crystal; space group; method; result
CrMgLiO4; Cmcm; r²SCAN+U; "hole mass (along b) 10 m_e; hole mass (along a) 24 m_e; hole mass (along c) 31 m_e"
Pt3Rh; I4/mmm; r2SCAN meta-GGA; "absorption of a small sphere in water (400 to 700 nm) 9.3 μm²/μm³; absorption of a small sphere in water (700 to 1350 nm) 2.0 μm²/μm³"
Al2YB28; P1; r2SCAN meta-GGA; volume 8.0 Å³ per atom
ThTiSi3; P63/mmc; r2SCAN meta-GGA; states at Fermi level with spin-orbit coupling 0.52 per eV per atom
IrRhYb2O6; C2/m; r2SCAN meta-GGA; states at the Fermi level 0.74 per eV per atom
PtPbH2F8; C2/m; r²SCAN+rVV10; energy of formation -1.83 eV per atom
C13H8CuN4O6; P-1; r²SCAN+rVV10; "effective density of valence states at 300 K 8e+20 per cm³; distance to the next valence band of its spin 0.00 eV; distance to the valence top of the other spin 0.00 eV"
ordered AgIn1.5Ga4.5; Immm; r2SCAN meta-GGA; volume 19.8 Å³ per atom